formula; symmetry; case; method; remark; result
Mo4S3Se5; No. 156; P_Se center (site 5 of 5), x_P = 20%; B3LYP; -; calculated occupied-unoccupied gap 0.000 eV
Zn3Ge(100) surface; No. 139; 8.1 Å thick film; GGA-PBEsol; -; WF 4.3 eV
B2 RhAl; Pm-3m; -; DFT-LDA; doubtful; electronic density of states near the Fermi level (within about 0.4 eV) 0.306 states/eV per atom
Mn4MgO6; No. 2; neutral F_i center, relative to the pure elements, supercell of 33 atoms; GGA-PBEsol; -; formation energy -2.3 eV
wurtzite AlN; P63mc; (11-20) surface, 7.8 Å film; PET-OMAD-S (machine-learned potential); -; E_surf 2.4 J m⁻²
HfCoSi; F-43m; (110) surface, 6.1 Å film; GGA-PBEsol; -; "electronic density of states near the Fermi level (within about 0.2 eV) 0.896 states/eV per atom; largest local spin magnetic moment μ_spin 0.000 μ_B"
MgNiO2; R-3m; (10-10) surface, 3.5 Å film; GGA-PBE; -; largest local spin magnetic moment μ_spin 1.490 μ_B
lautite (CuAsS); -; (010)-oriented surface, 5.7 Å thick film; GGA-PBE; -; "mean nearest-neighbor separation 2.214 Å; distance between the top and bottom atomic planes of the slab 4.076 Å; minimum atomic pair distance r_min 2.165 Å"